[r²SCAN+rVV10] surface-fluorinated α-Al2O3(0001), 10.2 F nm⁻², top Al atom (originally bonded to 3 F and 3 O) carrying 1 py (py = pyridine), for a reconstructed variant of the surface, lateral cell area 1.37 nm² (remark: a state may be metastable; the starting site has a lower form; the surface has many rebuilt forms, and lower ones may exist): Bader charge on Al = 2.60 e, Σq_Bader over the ligands = 0.08 e, Δz(Al), outward positive = -0.03 Å, shortest Al–surface bond length = 1.78 Å, number of surface atoms still bonded to the Al atom = 5